Simulation summary

OII-HfO2 by hybrid DFT (HSE06) → theoretical band gap 4.98 eV [experimental value: HfO2 (phase not stated): band gap 5.6 eV]
Ca3SiO [Pnma, orthorhombic] by r2SCAN+rVV10 → density 2.65 g/cm³, energy above competing phases -30 meV/atom, cohesive energy 4.54 eV/atom